DFT results

Ca-Ir-Pd-Ga compound Ca$_2$Ir$_3$PdGa$_4$ in P$\bar{4}$m2, (101) facet, a half-occupied layer of Ca termination above IrGa | r2SCAN | workfunction: 3.45 eV
La-Sn compound La$_3$Sn in Pm$\bar{3}$m, (110) facet, a half-occupied layer of LaSn termination above 2 La | r2SCAN | workfunction: 3.11 eV
GdTl3 in Pm-3m, (110) surface, ending in GdTl over 2 Tl | r2SCAN | workfunction: 3.35 eV
Ca-Rh-Al compound Ca$_3$Rh$_4$Al$_{12}$ in P6$_3$/mmc, (0001) facet, 3 Al termination above Rh$_4$Al$_2$ | r2SCAN | workfunction: 4.46 eV
MgTi$_2$P$_3$O$_{12}$ (11$\bar{2}$6) surface in R$\bar{3}$c, O termination above O and 4 O | r2SCAN | workfunction: 4.66 eV
L21 SnNi$_2$Mg (111) surface, Mg termination above Ni | r2SCAN | workfunction: 3.31 eV
LaCrSb3 in Pbcm, (010) surface, ending in half a plane of La2Sb2 over 2 Cr | r2SCAN+rVV10 | workfunction: 3.90 eV
SrGaSn in P63/mmc, (0001) surface, ending in Sn over Ga | r2SCAN | workfunction: 4.98 eV
monoclinic Co$_2$NiSe$_4$ (100) surface, a half-occupied layer of Ni termination above 2 Se | r2SCAN | workfunction: 4.99 eV
NdOs4P12 in Im-3, (110) surface, ending in half a plane of P over Os2P2 | r2SCAN | workfunction: 4.81 eV
Fe-Zn compound Fe$_7$Zn in I4/mmm, (001) facet, 2 Fe termination above 2 Fe and 2 Fe | r2SCAN | workfunction: 3.72 eV
scandium tantalum boride (ScTa$_4$B$_6$) in Cmmm, (021) facet, Ta termination above Ta | r2SCAN | workfunction: 4.23 eV
L12 Al$_3$Ti (110) surface, TiAl termination above 2 Al | r2SCAN | workfunction: 4.14 eV
calcium palladium antimonide (Ca$_2$Pd$_2$Sb) in C2/c, (001) facet, a half-occupied layer of Sb termination above Ca | r2SCAN | workfunction: 3.44 eV
scandium germanide (ScGe$_2$) in Cmcm, (010) facet, Sc termination above Ge | r2SCAN | workfunction: 2.76 eV
manganese sulfide (Mn$_2$S$_3$) in R$\bar{3}$, (0001) facet, Mn termination above 3 S | r2SCAN | workfunction: 3.41 eV
scandium rhodium phosphide (Sc$_2$Rh$_5$P$_2$) in P4/mmm, (001) facet, P termination above 2 Rh | r2SCAN | workfunction: 5.28 eV
zirconium cobalt boride (Zr$_2$Co$_6$B) in Fm$\bar{3}$m, (100) facet, Co$_4$B termination above Co | r2SCAN | workfunction: 4.81 eV
tetragonal ErCo2Si2 (erbium cobalt silicide) in I4/mmm, (001) face, terminated by Si over 2 Co | r2SCAN | workfunction: 4.64 eV
monoclinic AuTe2F(20-1) surface in Cm, terminated by F over Te | r2SCAN+rVV10 | workfunction: 6.72 eV
half-Heusler BiPtEr (100) surface, ErBi termination above Pt | r2SCAN | workfunction: 3.25 eV
barium germanide (Ba$_7$Ge$_6$) in Pnma, (121) facet, a half-occupied layer of Ba$_4$Ge$_4$ termination above Ba$_3$Ge | r2SCAN | workfunction: 2.14 eV
Zr-Ni-Ag compound ZrNi$_4$Ag in F$\bar{4}$3m, (110) facet, a half-occupied layer of Ni termination above ZrNi$_2$Ag | r2SCAN | workfunction: 4.25 eV
strontium palladium tin germanide (SrPdSnGe$_2$) in I4mm, (001) facet, Pd termination above 2 Ge | r2SCAN | workfunction: 4.68 eV